{"compound": "ThNF", "space_group": "R-3m, no. 166", "method": "HSE", "conduction-band effective mass [mₑ]": 0.93}
{"compound": "Cd2Ti2SnO8", "space_group": "C2/m, no. 12", "method": "GGA-PBEsol", "conduction-band effective mass [mₑ]": 0.44}
{"compound": "ordered Al0.25Ga0.75P0.5As0.5", "space_group": "R3m, no. 160", "method": "GGA-PBEsol", "conduction-band effective mass [mₑ]": 0.11}
{"compound": "Ta2Se5", "space_group": "Pmmn, no. 59", "system": "(001) biaxial strain, ε = -2%", "method": "r²SCAN+D3(BJ)", "conduction-band effective mass [mₑ]": 0.39}
{"compound": "W3CrO12", "space_group": "Cm", "system": "at 5 GPa", "method": "rev-vdW-DF2", "remark": "doubtful", "conduction-band effective mass [mₑ]": 1.38}
{"compound": "C6H6N2O2Te", "space_group": "P-1, no. 2", "system": "(001) biaxial strain, ε = -2%", "method": "rVV10", "conduction-band effective mass [mₑ]": 2.41}
{"compound": "Pb5SnZnSe7", "space_group": "R3m", "method": "r²SCAN", "conduction-band effective mass [mₑ]": 0.25}
{"compound": "Sr4SeTe3", "space_group": "Cmmm", "method": "GLLB-SC", "remark": "doubtful", "conduction-band effective mass [mₑ]": 0.38}
{"compound": "ZnPbSn2O6", "space_group": "R3, no. 146", "method": "r²SCAN", "conduction-band effective mass [mₑ]": 0.42}
{"compound": "Sn2ZrPbO6", "space_group": "P4mm, no. 99", "system": "at a pressure of 5 GPa", "method": "DFT-LDA", "conduction-band effective mass [mₑ]": 0.35}
{"compound": "Rb2K2HgP2", "space_group": "R-3m", "method": "r²SCAN", "conduction-band effective mass [mₑ]": 0.30}
{"compound": "YSc2AlN4", "space_group": "C2/m, no. 12", "method": "SCAN", "conduction-band effective mass [mₑ]": 0.32}
{"compound": "ordered Mg0.5Zn0.5Se", "space_group": "P3m1, no. 156", "method": "WC", "conduction-band effective mass [mₑ]": 0.12}
{"compound": "BaSrHgP2", "space_group": "Cmc21", "method": "r²SCAN", "conduction-band effective mass [mₑ]": 0.19}
{"compound": "cotunnite (PbCl2)", "method": "GLLB-SC", "conduction-band effective mass [mₑ]": 0.96}
{"compound": "SrB2S4", "space_group": "R-3, no. 148", "system": "(0001) biaxial strain, ε = +3%", "method": "GGA-PBEsol", "remark": "doubtful", "conduction-band effective mass [mₑ]": 1.28}
{"compound": "zinc-blende BeTe", "system": "ε_biax = +1.6% in the (111) plane, all other strains zero", "method": "HSE", "conduction-band effective mass [mₑ]": 0.35}
{"compound": "corundum-type Mg4Ta2O9", "space_group": "P-3c1, no. 165", "system": "(11-20) biaxial strain, ε = -2%", "method": "GGA-PBEsol", "conduction-band effective mass [mₑ]": 0.99}
{"compound": "Br", "space_group": "Cmce, no. 64", "system": "at a pressure of 2 GPa", "method": "r²SCAN+rVV10", "remark": "doubtful", "conduction-band effective mass [mₑ]": 6.75}
{"compound": "C16H4Br4N4", "space_group": "P-1, no. 2", "system": "(100) biaxial strain, ε = +1.2%", "method": "rVV10", "remark": "doubtful", "conduction-band effective mass [mₑ]": 2.99}
{"compound": "C6H6BFO2", "space_group": "P21/c, no. 14", "system": "(010) biaxial strain, ε = +2%", "method": "r²SCAN+D3(BJ)", "remark": "doubtful", "conduction-band effective mass [mₑ]": 3.66}
{"compound": "NaNCO", "space_group": "R3m", "method": "GGA-PBEsol", "conduction-band effective mass [mₑ]": 0.65}
{"compound": "ZrPtSn2S8", "space_group": "C2/m", "method": "r²SCAN", "conduction-band effective mass [mₑ]": 0.42}
{"compound": "Cl", "space_group": "C2/m", "method": "r²SCAN", "conduction-band effective mass [mₑ]": 0.81}